Compound; Symmetry; System; Theory; Remark; Result
ferroelectric LiTaO3; R3c; (11-20) surface, 7.8 Å film; DFT-LDA; doubtful: it includes the strain energy of another functional's geometry; surface energy 1.75 J/m2
GeSiC2; I-42d; (110) surface, 7.9 Å film, hydrogen-capped; HSE06@PBE; -; calculated smallest direct gap 3.246 eV
Al2NP; P3m1; -; GGA-PBEsol; -; "lattice constant a 3.455 Å; lattice constant c 5.780 Å; density 2.750 g/cm³; mean distance to the nearest neighbour 2.025 Å; shortest distance between two atoms 1.899 Å"
Ba2CaMoO6; Fm-3m; (110) face, 5.9-Å-thick slab; r²SCAN; -; surface energy 0.97 J/m2